Simulation summary

## amorphous InGaZnO<sub>4</sub> capped with amorphous SiO<sub>2</sub> (model no. 2), In atom (bonded to 5 O at 2.08 to 2.24 Å; 6.5 Å into the amorphous InGaZnO4 from the interface) in a stack
DFT-HSE06 results
remark: one small model of the interface
ground-state In partial charge from intrinsic atomic orbitals: 1.17 e